Simulation summary

Rb2PbBr4 (Pbam)
functional: r²SCAN+rVV10
pressure coefficient of the band gap dE_g/dP: -63.7 meV/GPa
calculated V(dE_g/dV): 1.06 eV
calculated logarithmic volume derivative of the minimum direct bandgap: 0.28 eV
bulk modulus B: 16.7 GPa

La2NiAu2 (C2/m)
functional: DFT (r2SCAN)
unscreened free-carrier plasma energy ħω_p: 3.20 eV
minimum principal-axis bare plasma energy ħω_p,min: 2.69 eV
lowest bulk plasmon energy: 11.34 eV
plasmonic quality factor −ε_1/ε_2 at 633 nm: 0.24
fraction of incident sunlight absorbed by an opaque specimen: 40 %
daylight transmittance of a 10 nm film: 29 %

SnBSe3 (P1)
functional: r²SCAN+rVV10
hull distance: 121 meV/atom
energy of cohesion: 3.81 eV per atom
calculated density: 4.93 g/cc
formation energy E_f calculated with spin–orbit coupling (SOC): -0.235 eV per atom

PbAs2O6 (P-31m)
functional: DFT (r2SCAN)
energy separation ΔE to the next valence band: 1.31 eV

LaSb3 (C2/m)
functional: r²SCAN+rVV10
imaginary part of the interband dielectric function at 0.5 eV: 40
imaginary part of the interband dielectric function at 0.75 eV: 28
imaginary part of the interband dielectric function at 1 eV: 25
imaginary part of the interband dielectric function at 1.25 eV: 26
imaginary part of the interband dielectric function at 1.5 eV: 24
imaginary part of the interband dielectric function at 2 eV: 24

Mn2Fe3Al3 (Immm)
functional: DFT (r2SCAN)
modulus of rigidity (G): 47.5 GPa
E: 126 GPa
Poisson's ratio σ: 0.32
calculated density: 5.66 g/cc
bulk modulus B: 118 GPa
universal elastic anisotropy index: 22

TiPd5 (Cmmm)
functional: DFT (r2SCAN)
stiffness matrix element C11: 243 GPa
stiffness matrix element C12: 161 GPa
stiffness matrix element C13: 160 GPa
stiffness matrix element C22: 246 GPa
stiffness matrix element C23: 159 GPa
stiffness matrix element C33: 245 GPa

Ba2Mn2O5 (Pbam)
functional: hybrid DFT (HSE06)
calculated direct band gap: 2.97 eV